Simulation summary

| compound | symmetry | functional | remark | excess enthalpy over a mechanical mixture of P4/mmm MgScNO and P4/mmm MgScNS [meV/atom] |
|---|---|---|---|---|
| Mg2Sc2N2SO | I4/mmm | DFT-HSE06 | doubtful: the cell and its end members may not have kept one structure | 53.21 |